Simulation summary

Q: What does r2SCAN-D4//ωB97X-D3(BJ) give for the gas-phase electron-impact dissociative ionization e + W(PF3)4 → W(PF3)3⁺ + PF3 + 2e (remark: not checked against measurements)?
A: The thermodynamic energy threshold E_thr at 0 K is 10.03 eV.

Task: estimate the ωB97M-V/SMD//B3LYP-D4 result for aqueous Al-P scission with H3PO4 as the etching species (AlCl2(H2O)-PH2 cluster for AlP) (3 further explicit waters, etchant at 1 mol/L, a path on which the metal first binds the new group) (remark: this method missed its lab check; no saddle was found, so a constrained structure stands in for it; includes the metal's uptake of water; the metal may hold too few waters).
Answer: ΔE_elec of TS4 (Al–P cleavage) vs. separated reactants -158.8 kJ mol⁻¹

Task: estimate the r²SCAN result for an In atom (bonded to 6 O; 2.78 Å from the defect) at interstitial H (charge -1; as a hydroxyl; nearest metals Zn at 2.2 Å, In at 2.4 Å, In at 2.6 Å, In at 2.8 Å and Ga at 3.3 Å) in amorphous In-Ga-Zn-O (In:Ga:Zn = 2:3:1) (remark: such values missed their lab check, which had only other elements; a learned potential made the glass; metals trap two of the electrons, and in HSE06 such forms are almost never as stable as charge +1).
Answer: C_Q(¹¹⁵In) -382 MHz and EFG asymmetry parameter η 0.21

Task: estimate the rev-vdW-DF2 result for SiH3SiH2SiH2 adsorbed on Si-terminated NiSi2(111) precovered with 8.7 Cl per nm² (1.15 nm² cell) (remark: the surface itself rearranges; the layer rearranges into a higher form than its reference, and a lower one may exist).
Answer: nearest-neighbour distance from adsorbate Si to surface Si 2.39 Å, Si-H bond length of the adsorbed species 1.49 Å and d_max(Si-Si) within the adsorbate 2.35 Å

Q: What does G0W0@ωB97X-D3(BJ)//ωB97X-D3(BJ) give for gaseous LaCl2(NiPr2) (name: dichloro(diisopropylamido)lanthanum) (remark: not checked against measurements)?
A: The electron binding energy of occupied level 1, numbered downward from the highest with degenerate levels taken together is 8.1 eV, the electron binding energy of occupied level 2, numbered downward from the highest with degenerate levels taken together is 10.0 eV, the electron binding energy of occupied level 3, numbered downward from the highest with degenerate levels taken together is 10.7 eV, the electron binding energy of occupied level 4, numbered downward from the highest with degenerate levels taken together is 10.9 eV, the electron binding energy of occupied level 5, numbered downward from the highest with degenerate levels taken together is 11.1 eV and the electron binding energy of occupied level 6, numbered downward from the highest with degenerate levels taken together is 11.5 eV.

Task: estimate the r²SCAN result for a Ga atom (bonded to 5 O; 3.75 Å from the defect) at an O vacancy (charge +2; the missing O was bonded to 3 Ga; nearest metals Ga at 2.0 Å, Ga at 2.2 Å, Ga at 2.6 Å, Ga at 3.1 Å and Ga at 3.4 Å) in a-Ga2O3 (remark: such values missed their lab check; a learned potential made the glass).
Answer: ⁷¹Ga quadrupolar coupling constant C_Q -19.9 MHz and EFG asymmetry parameter η 0.70

Q: What does HSE06 give for the Y-Lu pair (Y_Hf–Lu_Hf) in m-hafnium oxide (charge -1, spin 1/2, about C1 symmetry) (remark: this charge is never the stable one)?
A: The summed spin population Σρ(Hf) is -0.02 electrons, the summed spin population Σρ(Lu) is 0.00 electrons, the summed spin population Σρ(O) is 1.03 electrons and the summed spin population Σρ(Y) is -0.01 electrons.

Task: estimate the HSE06 on r2SCAN geometries result for an O atom (bonded to 1 In and 2 Ga; 3.18 Å from the defect) at interstitial H (charge +1; as a hydroxyl; nearest metals Ga at 2.5 Å, Ga at 2.6 Å, In at 2.8 Å, Ga at 2.8 Å and Ga at 2.8 Å) in amorphous In-Ga-O with In:Ga = 1:5 (remark: such values missed their lab check; a learned potential made the glass; includes a lasting rearrangement of the glass).
Answer: NQCC C_Q for ¹⁷O 5.60 MHz

Task: estimate the r2SCAN+rVV10 with HSE06 band edges result for interstitial Co (Co_i) in t-tellurium (in the growth that favours it most, with chemical potentials relative to the elements of -0.62 eV for Co) (remark: an unsure finite-size correction; a lower state may be missing; not checked against measurements).
Answer: charge-state +1 formation energy (E_F at the VB maximum) 1.11 eV, charge-state 0 formation energy (E_F at the VB maximum) 1.66 eV, charge-state -1 formation energy (E_F at the VB maximum) 2.34 eV and defect formation energy at mid-gap 1.42 eV

Task: estimate the r2SCAN+rVV10 result for a shorted capacitor of wurtzite Al0.67Sc0.33N (0001) on Pt(111) and under Zr-ended ZrN(111) (8 cation planes thick, ordered alloy with zigzag chains of the rarer cation, fcc Pt and rock-salt ZrN strained to fit the film, abrupt single-domain model, polarized away from the top interface) (remark: not checked against measurements).
Answer: fraction of the bulk out-of-plane polarization retained at the center of the film 106 %

Q: What does PBEsol (partly with r2SCAN force constants) + T-matrix give for Cu on Al's site in zinc-blende AlP (space group F-43m) (charge -2) (remark: not checked against measurements; the defect's scattering is probably a little low; a charged defect's resonance can depend on the cell's size)?
A: The lowest resonant phonon-scattering frequency, sharp or broad, from the scattering phase shifts is 2.8 THz.

Task: estimate the HSE06-D3(BJ)//r2SCAN+rVV10 result for the etch step (*Si)(*SiH)2SiCl + Cl2(g) → (*SiH)2SiCl2 + *SiCl (Cl2 breaking the Si-Si back bond) on Si(110) surface with each topmost Si atom bonded to one H atom (1.25 nm² cell) (remark: its k-points omit Γ, so the gap may be too wide).
Answer: calculated HOMO–LUMO gap of the thin slab before the step, including surface states 2.51 eV, highest occupied level of the slab relative to the vacuum level before reaction -5.71 eV, E_LUMO − E_vac of the slab before reaction -3.20 eV, calculated E_LUMO − E_HOMO of the reacted thin slab (surface states counted, any gas product removed) 2.52 eV, highest occupied orbital energy ε_HOMO of the slab relative to E_vac (post-step, any volatile product removed) -6.05 eV and slab LUMO energy vs. vacuum after reaction, with any gas-phase product removed -3.52 eV